Computed values

With r2SCAN+rVV10, we obtain for the 151Eu Mössbauer spectrum of NaEu2Te3 in C2/c a site-averaged isomer shift δ_IS (rel. to EuF₃) of -7.5 mm/s.

With DFT (r2SCAN), we obtain for AgMnCr₄Se₈ in F-43m a bulk modulus B of 73 GPa.

Calculations on C₃Se₂Cl₄ in P2₁/m with hybrid DFT (HSE06) yield a calculated smallest direct band-gap energy E_g,dir of 2.62 eV and a calculated fundamental gap including spin–orbit effects of 2.51 eV.

With DFT (r2SCAN), we obtain for ZrNi₄Al in F-43m an avg. Bader vol. (Zr) of 13.0 Å3, an avg. Bader vol. (Ni) of 13.2 Å3 and an avg. Bader vol. (Al) of 10.5 Å3.